* VMoS2Se2 (space group P3m1), biaxially strained by +1.5% in the (0001) plane: PBE+D3(BJ) out-of-plane strain normal to (0001) -0.663 %
* Ti2NbTa2C5 (space group R3m), biaxially strained by -1.5% in the (0001) plane: PBE out-of-plane strain normal to (0001) 0.963 %
* MgCd (space group P3m1), biaxially strained by +1.5% in the (0001) plane: PBE out-of-plane strain normal to (0001) -1.092 %
* WMoAl10 (space group P312), biaxially strained by +1% in the (0001) plane: PBE out-of-plane strain normal to (0001) -0.423 %
* TaMoS2Se2 (space group P3m1), biaxially strained by -4.5% in the (0001) plane: PBE+D3(BJ) out-of-plane strain normal to (0001) 1.387 %
* CdAs2O6 (space group P-31m), biaxially strained by +1% in the (0001) plane: PBEsol out-of-plane strain normal to (0001) -0.882 %
* RuIr (space group P-6m2), biaxially strained by -3% in the (0001) plane: PBEsol out-of-plane strain normal to (0001) 1.710 %
* InGaS2 (space group R3m), biaxially strained by +1% in the (0001) plane: PBE+D3(BJ) out-of-plane strain normal to (0001) -0.680 %